Computed values

Compound; Space group; Theory; λ_dip (reflectance) [nm]; Reflectance at the dip minimum [%]
strontium calcium gold nitride Sr2CaAuN; P4/mmm, No. 123; r²SCAN+rVV10; 560; 17
Sc5SeS4; R-3m; r²SCAN; 420; 3
intermetallic Mg2PdAgAu4; P4/mmm, No. 123; r²SCAN; 490; 56
Mg8PdAu2; C2/m; r²SCAN; 700; 72
magnesium palladium copper germanide MgPdCuGe; F-43m, No. 216; r²SCAN; 710; 28
Heusler Pd2SnTb; -; r²SCAN; 450; 24
intermetallic Sr2Sn3; P4/mbm, No. 127; r²SCAN; 440; 40
intermetallic RuCuZn; P4/nmm, No. 129; r²SCAN; 470; 61
intermetallic Fe5RhIr2; I4/mmm, No. 139; r²SCAN; 660; 52
intermetallic Mg2Cu3Al; P63/mmc, No. 194; r²SCAN; 660; 64
CSbZr3; Cmcm, No. 63; r²SCAN; 390; 39
Cu2O4Sb2Se2Zr; I4/mmm, No. 139; r²SCAN; 500; 32
intermetallic Hf6NiGa2; P-62m, No. 189; r²SCAN; 700; 49
Ba2NPtSb; P4/mmm, No. 123; r²SCAN+rVV10; 480; 33
yttrium scandium hafnium phosphide YScHf2P4; P2/m, No. 10; r²SCAN; 670; 29
HoPt3; Pm-3m; r²SCAN; 670; 44
intermetallic La6FeIn2; I4/mmm, No. 139; r²SCAN; 400; 49
calcium manganese germanide CaMnGe3; P63/mmc, No. 194; r²SCAN; 420; 51
strontium nickel tin antimonide Sr2Ni4SnSb3; P-4m2, No. 115; r²SCAN; 470; 31
B2O6ScSr; R-3, No. 148; r²SCAN; 530; 2
intermetallic Ca4Rh; Pm-3m, No. 221; r²SCAN; 460; 44
intermetallic Mg2AgAu; Fm-3m, No. 225; r²SCAN; 650; 70
intermetallic FeCo2Ni; I-4m2, No. 119; r²SCAN; 500; 57
O6PtSbSr; P312, No. 149; r²SCAN; 610; 9